Simulation summary

| Formula | System | Method | Remark | ²⁹Si Fermi contact term [MHz] | b(²⁹Si) (A∥ = a + 2b) [MHz] |
|---|---|---|---|---|---|
| elemental silicon | point defect Os_i, charge -1, spin 1/2, about D2d symmetry, nucleus: Si with 4 Si at 2.35 to 2.36 Å, 4.48 Å from the atom with the most spin, mean of 4 alike | HSE | the isotropic part lacks core polarization | 3.58 | -0.21 |